Simulation summary

Calculations on orthorhombic AsCs3F9InMn3 (C222) with DFT-HSE06 yield a density of 5.04 g/cm³ and an energy above competing phases of 92 meV/atom.
With DFT-r2SCAN, we obtain for tetragonal V5Au2Ge (vanadium gold germanide) (I4/mcm) a density of 9.76 g/cm³, a cohesive energy of 4.38 eV/atom and a states at Fermi level of 0.495 per eV per atom.
Calculations on tetragonal Al2MoO6 (aluminum molybdenum oxide) (P42/mnm) (non-spin-polarized) with DFT-r2SCAN yield a density of 4.73 g/cm³ and a cohesive energy of 6.03 eV/atom.
With DFT-r2SCAN, we obtain for monoclinic BaCu4O5 (barium copper oxide) (C2/m) a density of 6.08 g/cm³, an energy above competing phases of 37 meV/atom, a cohesive energy of 4.35 eV/atom and a states at Fermi level of 0.08 per eV per atom.
With DFT-r2SCAN, we obtain for cubic Ta3Mo3C (tantalum molybdenum carbide) (Fd-3m) a density of 13.03 g/cm³, an energy above competing phases of 146 meV/atom, a cohesive energy of 7.14 eV/atom and a states at Fermi level of 0.51 per eV per atom.
With DFT-r2SCAN, we obtain for orthorhombic AgTiVO5 (silver titanium vanadium oxide) (P212121) a density of 4.53 g/cm³, an energy above competing phases of 56 meV/atom and a cohesive energy of 5.65 eV/atom.
Calculations on triclinic AgAuCF6 (P-1) with r²SCAN+rVV10 yield a density of 5.81 g/cm³, an energy above competing phases of 54 meV/atom, a cohesive energy of 3.76 eV/atom and a states at Fermi level of 0.09 per eV per atom.
With r²SCAN+rVV10, we obtain for orthorhombic HfInS5Sb (Pnma) a density of 5.36 g/cm³, an energy above competing phases of 25 meV/atom and a cohesive energy of 4.44 eV/atom.
With DFT-r2SCAN, we obtain for tetragonal La4Fe3ZnSi4 (lanthanum iron zinc silicide) (P-42m) a density of 5.95 g/cm³, a cohesive energy of 4.65 eV/atom and a states at Fermi level of 0.68 per eV per atom.
Calculations on cubic intermetallic NbWCo2 (Fm-3m) with DFT-r2SCAN yield a density of 11.68 g/cm³, an energy above competing phases of 130 meV/atom, a cohesive energy of 5.90 eV/atom and a states at Fermi level of 0.75 per eV per atom.
With DFT-r2SCAN, we obtain for PIO4 (I-4) a density of 4.40 g/cm³, an energy above competing phases of 28 meV/atom and a cohesive energy of 4.01 eV/atom.
With r²SCAN+U, we obtain for monoclinic NbWO5 (niobium tungsten oxide) (P2/m) a density of 6.21 g/cm³ and a states at Fermi level of 0.093 per eV per atom.
Calculations on Ca2SnPF3 (P-3m1) with DFT-r2SCAN yield a density of 3.77 g/cm³, an energy above competing phases of 11 meV/atom and a cohesive energy of 4.85 eV/atom.
Calculations on tetragonal SmTc2Si2 (samarium technetium silicide) (I4/mmm) (non-spin-polarized) with DFT-r2SCAN yield a density of 7.66 g/cm³ and a states at Fermi level of 0.885 per eV per atom.
Calculations on hexagonal Be3WN4 (beryllium tungsten nitride) (P63mc) with DFT-r2SCAN yield a density of 6.21 g/cm³, an energy above competing phases of -11 meV/atom and a cohesive energy of 5.79 eV/atom.
Calculations on orthorhombic Ti3Si7 (titanium silicide) (Cmcm) with DFT-r2SCAN yield a density of 3.94 g/cm³, a cohesive energy of 5.11 eV/atom and a states at Fermi level of 0.237 per eV per atom.